amorphous SiO2 surface carrying 4.1 × 10¹⁴ OH/cm², band of the C-C stretch of CH3 bonded to C (mixed with the rock of CH3 bonded to C; one mode per cell) at the reacting site before the step O-H* + O-Ru(EtCp)* → (O)2Ru* + EtCpH (earlier: Ru(EtCp)(dmpd) binds at O-H and loses dmpd as Hdmpd; dmpd = 2,4-dimethylpentadienyl), 1.5 nm² per periodic cell by rev-vdW-DF2 (remark: such values missed their lab check in r2SCAN+rVV10; one small patch, and a learned potential made the glass) -> harmonic vibrational frequency 964 cm^-1